Computed values

* YNiC₂ (Amm2): vdW-DF2 volume per atom 13 Å3/atom